DFT results

Mg2Zn4Se3Te3 (No. 156), neutral missing Se atom (site 2 of 3), 36 atoms per supercell, pure elements as reference; DFT-PBEsol; energy of formation 3.11 eV
GaSe (gallium monoselenide), neutral missing Se atom in a sheet, in-plane biaxial strain ε = -0.8%, 36-atom cell, Ga-rich limit; revPBE+D3(BJ) (remark: doubtful: it includes the strain energy of another functional's geometry); energy of formation 1.63 eV